{"compound": "α-TeO2", "space_group": "P41212", "system": "electrons", "method": "r2SCAN+SOC", "Seebeck coefficient (1e+18 cm⁻³ doping, 600 K) [μV/K]": -738, "Seebeck coefficient (1e+19 cm⁻³ doping, 600 K) [μV/K]": -540, "Seebeck coefficient (1e+20 cm⁻³ doping, 600 K) [μV/K]": -343, "Seebeck coefficient (1e+21 cm⁻³ doping, 600 K) [μV/K]": -153}
{"compound": "La3AlO6", "space_group": "Cmc21", "system": "holes", "method": "HSE06+SOC", "Seebeck coefficient (1e+18 cm⁻³ doping, 600 K) [μV/K]": 743, "Seebeck coefficient (1e+19 cm⁻³ doping, 600 K) [μV/K]": 545, "Seebeck coefficient (1e+20 cm⁻³ doping, 600 K) [μV/K]": 348, "Seebeck coefficient (1e+21 cm⁻³ doping, 600 K) [μV/K]": 159}